Calculated properties

With r2SCAN+rVV10, we obtain for a-Zr0.56Ti0.33Bi0.11O1.94 (remark: a learned potential made the glass) a density of 5.442 g/cm³, a Young's modulus of 123 GPa, a mean coordination of the cations of 6.15, a mean bond length of 2.092 Å and a formation energy of -3.33 eV/atom.
Calculations on a-Se0.68Sb0.25Ag0.07 with r2SCAN+rVV10 (remark: a learned potential made the glass) yield a density of 5.293 g/cm³, a Young's modulus of 21.8 GPa, a mean bond length of 2.614 Å and a formation energy of -0.0892 eV/atom.
Calculations on amorphous silicon oxynitride (SiO1.405N0.396) with r2SCAN+rVV10 (remark: a learned potential made the glass) yield a density of 2.451 g/cm³, a Young's modulus of 104 GPa, a mean coordination of the cations of 3.99, a mean bond length of 1.657 Å and a formation energy of -2.45 eV/atom.
With HSE, we obtain for a-S0.286As0.27Te0.264Si0.18 (remark: a learned potential made the glass) a calculated gap without tail states of 2.06 eV.